DFT results

Q: What does r2SCAN ΔSCF on r2SCAN+rVV10 geometries give for a Sn atom (bonded to 4 Br) of gaseous tin tetrabromide (SnBr4) (isolated molecule)?
A: The core-level Sn 3d5/2 binding-energy shift (relative to Sn bonded to 4 C in gaseous SnMe4) is 3.25 eV, the initial-state part of the Sn 3d5/2 shift (relative to Sn bonded to 4 C in gaseous SnMe4) is 3.48 eV and the final-state (screening) part of the Sn 3d5/2 shift (relative to Sn bonded to 4 C in gaseous SnMe4) is -0.23 eV.